First-principles data

crystal; space group; method; polycrystalline longitudinal sound velocity [km/s]; polycrystalline transverse sound velocity [km/s]; Debye temperature from elastic constants [K]
cubic TiWCuAl; F-43m; PET-MAD-S 1.6 (machine-learned potential); 4.666; 1.914; 263.6
L12 ScRh3; -; PET-OMAD-S (machine-learned potential); 5.433; 2.850; 389.4